Simulation summary

rev-vdW-DF2 run on the reaction SiCl3F* → SiCl2F* + Cl* on Ni/Si-terminated NiSi(010) (axes b < a < c) finished: Si-Cl separation at the saddle point for the dissociating bond = 2.14 Å, rigid-slab imaginary frequency at the first-order saddle point, given as a positive number = 101 1/cm, Bader charge on the adsorbate in the transition state (net) = -0.23 e, ΔZPE‡ (forward) = -0.02 eV